Simulation summary

1. HNiOCl (space group P63mc), (11-20) surface, 6.6 Å film: hybrid DFT (HSE06) calculated band gap E$_{g}$ 4.21 eV
2. Ti$_{2}$Rh (space group I4/mmm, tetragonal), Fe replacing Ti (Fe$_\text{Ti}$), substituted fraction x = 1/18: hybrid DFT (HSE06) mean density of states in a window of roughly ±0.4 eV centred on E$_{F}$ 0.413 states/eV per atom, degree of spin polarisation around E$_{F}$ 11.67 %, net μ$_{spin}$ per cell 4.37 μB, largest on-site spin moment 3.546 μB
3. Ag$_{2}$Te$_{2}$Se(001) slab (space group C2/m, monoclinic), d$_{slab}$ = 17.1 Å: hybrid DFT (HSE06) calculated band gap E$_{g}$ 0.00 eV
4. Sc2In2GaN5 (space group R3m), neutral N vacancy (site 3 of 5), 30-atom cell, from the pure elements: DFT-PBEsol defect formation enthalpy ΔH$_{f}$ 2.87 eV
5. Cd$_{2}$ZnSe$_{3}$(10$\bar{1}$0) slab (space group P31m, trigonal), d$_{slab}$ = 6.3 Å: WC ionization energy 5.89 eV
6. Cr$_{2}$Ag$_{2}$SbS$_{6}$ (space group C2/m, monoclinic): DFT (LDA) magnetic moment per atom 0.45 Bohr magnetons per atom
7. Ir2AuTe4 (iridium gold telluride) (space group Fd-3m): DFT-PBEsol mean density of states in a window of roughly ±0.4 eV centred on E$_{F}$ 0.374 states/eV per atom
8. ScAsSe (space group I4/mmm, tetragonal): hybrid DFT (HSE06) calculated HOMO-LUMO energy gap ΔE$_{HL}$ 0.000 eV
9. CuHgF$_{5}$ (space group P$\bar{1}$, triclinic): DFT (r2SCAN) largest on-site spin moment 1.056 μB
10. LaCu$_{2}$P$_{2}$, (10$\bar{1}$1)-oriented film, around 12 Å in thickness, indices relative to the ordered structure's axes: hybrid DFT (HSE06) electron work function 4.27 eV
11. Pd$_{3}$Ni$_{5}$Ge$_{4}$ (space group Pm, monoclinic), Pt replacing Pd (Pt$_\text{Pd}$) (site 1 of 3), substituted fraction x = 1/6: SCAN+rVV10 (remark: doubtful: it includes the strain energy of another functional's geometry) substitutional energy 0.06 eV
12. Ba$_{4}$Mg$_{3}$ (space group Cmmm, orthorhombic), Al replacing Mg (Al$_\text{Mg}$), substituted fraction x = 1/12: DFT-PBEsol substitutional energy 0.09 eV
13. Sc$_{4}$NS (space group C2/m, monoclinic), Br replacing S (Br$_\text{S}$), substituted fraction x = 1/6: DFT-PBEsol mean density of states in a window of roughly ±0.4 eV centred on E$_{F}$ 0.674 states/eV per atom
14. NiAs-type ScTe, Mo replacing Sc (Mo$_\text{Sc}$), substituted fraction x = 1/24: HSE12s mean density of states in a window of roughly ±0.4 eV centred on E$_{F}$ 0.525 states/eV per atom
15. Hf$_{5}$NbRh$_{4}$(110) slab (space group P4/mmm, tetragonal), d$_{slab}$ = 7.0 Å: vdW-DF2 electron work function 4.41 eV
16. Mn$_{5}$Co(10$\bar{1}$0) slab (space group P$\bar{6}$2m, hexagonal), d$_{slab}$ = 11.1 Å: DFT-PBEsol (remark: doubtful) E$_{surf}$ 3.25 J m⁻²
17. K$_{5}$PtAuO$_{2}$ (space group P4/mmm, tetragonal): hybrid DFT (HSE06) calculated widest band gap in the vicinity of the Fermi level 1.181 eV, calculated HOMO-LUMO energy gap ΔE$_{HL}$ 0.744 eV
18. CoNi$_{3}$B$_{4}$ (space group Pm, monoclinic): DFT (r2SCAN) E$_{form}$ -0.25 eV per atom
19. NbRhPtCu(100) slab (space group I$\bar{4}$m2, tetragonal), d$_{slab}$ = 7.8 Å: vdW-DF3-opt1 mean density of states in a window of roughly ±0.2 eV centred on E$_{F}$ 1.028 states/eV per atom
20. ZrPd$_{5}$Zn$_{4}$ (space group P4/mmm, tetragonal): hybrid DFT (HSE06) (remark: doubtful: it includes the strain energy of another functional's geometry) E$_{form}$ -0.72 eV per atom
21. Rb$_{3}$NiO$_{2}$(100) slab (space group P4$_{2}$/mnm, tetragonal), d$_{slab}$ = 9.3 Å: DFT-PBEsol mean density of states in a window of roughly ±0.2 eV centred on E$_{F}$ 1.004 states/eV per atom, degree of spin polarisation around E$_{F}$ -90.58 %, largest on-site spin moment 0.855 μB
22. InAl$_{2}$Ga$_{3}$PAs$_{5}$ (space group Cm, monoclinic): PET-OMat-S (machine-learned potential) E$_{form}$ -0.37 eV per atom
23. Zr3In2Al (space group P4/mmm): DFT (r2SCAN) lattice constant a 3.113 Å, unit cell dimension c 13.03 Å
24. pyrite-type GeN$_{2}$ (space group Pa$\bar{3}$, cubic): hybrid DFT (HSE06) average volume per atom 8.4 Å^3/atom
25. Ca3Mn2O7 (space group Cmc21): DFT-PBEsol (remark: not the ground state) largest on-site spin moment 2.456 μB
26. Mg2Cd3SSe4 (space group Imm2), neutral Cd vacancy (next to 1 S and 3 Se), 30-atom cell: vdW-DF2 (remark: doubtful: the moment doesn't fit the electron count, so bands are partly filled on this k-mesh) calculated widest band gap in the vicinity of the Fermi level 1.315 eV, calculated HOMO-LUMO energy gap ΔE$_{HL}$ 0.000 eV
27. In$_{6}$GaN$_{2}$As$_{5}$ (space group Cm, monoclinic), Ti replacing In (Ti$_\text{In}$) (site 2 of 6), substituted fraction x = 1/18: r2SCAN+rVV10 mean density of states in a window of roughly ±0.4 eV centred on E$_{F}$ 0.131 states/eV per atom, degree of spin polarisation around E$_{F}$ 19.16 %, net μ$_{spin}$ per cell 0.237 μB, largest on-site spin moment 0.209 μB
28. MgHgZnTe$_{3}$(010) slab (space group Cm, monoclinic), d$_{slab}$ = 6.7 Å: hybrid DFT (HSE06) calculated minimum direct band gap 2.369 eV
29. HfVGa, (100)-oriented film, about 9 Å thick, orientation given in the ordered crystal's axes, with indium in place of the outermost gallium: HSE12s mean density of states in a window of roughly ±0.2 eV centred on E$_{F}$ 0.686 states/eV per atom
30. GaAlNP (space group P3m1), (11-20) surface, 7.0 Å film: PBEsol+D3(BJ) ionization energy 5.36 eV
31. Yb$_{5}$Cu$_{2}$Cd (space group I4/mcm, tetragonal), neutral Cd vacancy (V$_\text{Cd}$), 32-atom supercell: hybrid DFT (HSE06) (remark: doubtful) mean density of states in a window of roughly ±0.4 eV centred on E$_{F}$ 0.523 states/eV per atom
32. Mg$_{2}$TaN$_{3}$(010) slab (space group C2/m, monoclinic), d$_{slab}$ = 9.2 Å: PET-MAD-S 1.6 (machine-learned potential) E$_{surf}$ 3.26 J m⁻²